ScHf$_{7}$Pt$_{8}$Ge$_{8}$ (F$\bar{4}$3m) was studied in DFT (r2SCAN), where its E$_{form}$ equals -1.07 eV/atom. Within hybrid DFT (HSE06), Y2HfS5 (C2/m) is found to have a calculated smallest direct gap of 2.57 eV and a calculated band-gap energy (incl. SOC) of 2.31 eV. Within DFT (r2SCAN), the (001) facet of Ca$_{2}$ScGaO$_{5}$ (Pnma) is found to have an E$_{vac}$ − E$_{VBM}$ of 6.07 eV. Li$_{3}$Pd$_{2}$H$_{3}$ (P6$_{3}$/mmc) was studied in DFT (r2SCAN), where its ρ$_{calc}$ equals 4.50 g/cm^3, its energy relative to the most stable decomposition products equals 100 meV/atom, its cohesive energy E$_{c}$ equals 2.84 eV/atom and its total DOS at the Fermi energy equals 0.16 per eV per atom. Within DFT (r2SCAN), LiCa$_{4}$FePd$_{10}$O$_{16}$ (I$\bar{4}$2m) is found to have a ρ$_{calc}$ of 6.81 g/cm^3, an energy relative to the most stable decomposition products of 39 meV/atom and a cohesive energy E$_{c}$ of 4.60 eV/atom. The neutral W vacancy in W$_{2}$MoSe$_{3}$S$_{3}$ (Cmc2$_{1}$) was studied in r2SCAN+rVV10, where its total magnetic moment change ΔM upon vacancy formation equals 0.00 μB. Li$_{2}$SrGeTe$_{4}$ (I$\bar{4}$2m) was studied in r2SCAN+rVV10, where its ρ$_{calc}$ equals 4.72 g/cm^3, its energy relative to the most stable decomposition products equals 6 meV/atom and its cohesive energy E$_{c}$ equals 3.37 eV/atom. Within r2SCAN+U, LiAg2CeF6 (lithium silver cerium fluoride) (No. 225) is found to have a mean atomic volume of 14.6 Å³/atom.